crystal  space group  case  functional  electronic DOS in a window of about ±0.4 eV centered on the Fermi energy [states/eV per atom]
Pd3Sn  No. 59  -  TPSS  0.411
TaZn3  No. 187  -  GGA-PBEsol  0.507
WPt2Pd2  No. 12  -  GAM  0.731
InCu5  No. 164  -  r²SCAN  0.294
AlGaTe2  P4/nmm  2 + 2 superlattice  DFT-LDA  0.412
Ta4W2TiAl  No. 123  2/2 superlattice  HSE  0.707
In2Ag3Au3Sb2  No. 11  2/2 superlattice  r²SCAN  0.353
Ag  Im-3m  -  r²SCAN  0.266
CaYSe2  No. 123  -  AM05+SOC  0.323
Pd4Ag2AlGa  No. 47  1/1 superlattice  r²SCAN  0.280
AlB2-type TaB2  P6/mmm  -  WC  0.337
Sc4Fe4Si3Ge  No. 6  -  GGA-PBEsol  1.012